{"formula": "Mg₂Cr₂VO₂(PO₄)₃", "sg": "P1", "case": "temperature: 600", "xc": "Boltzmann equation in the hybrid HSE06", "mean width of the phonons, as a share of their frequency, at 600 K by the Boltzmann equation in HSE06 [%]": 3.23, "share of the lattice thermal conductivity that is tunnelling between modes at 600 K by the Boltzmann equation in HSE06 [%]": 28.55}